Calculated properties

MoCu2Br6 (R-3) / rVV10 (remark: doubtful) / lowest optical phonon at the zone centre (negative if imaginary) 40.64 cm⁻¹